| Compound | Symmetry | System | Method | Remark | Binding energy to the dislocation (positive if they attract, Fermi level 0.21 eV above the valence band) [eV] | Binding energy to the dislocation (positive if they attract, Fermi level 0.54 eV above the valence band) [eV] |
|---|---|---|---|---|---|---|
| cubic Si (silicon) | Fd-3m, #227 | interstitial sulfur atom at a pure-edge Lomer dislocation, Burgers vector 1/2⟨110⟩, line along ⟨110⟩, glide plane (001), core structure: 5/7 ring, one defect per 15.4 Å of line | DFT-r2SCAN | this method missed its lab check; the crystal between the cell's cores is strongly sheared | 2.86 | 2.86 |